Computed values

Q: What does r²SCAN+D3(BJ) give for rhombohedral Hf2 S6 V1 (R-3, No. 148) (at 2 GPa)?
A: The magnetization M is 0.11 μB/atom.

Task: estimate the DFT-HSE06 result for orthorhombic Au1 Fe8 (Immm, No. 71) (spins ferromagnetic).
Answer: magnetization M 2.59 μB/atom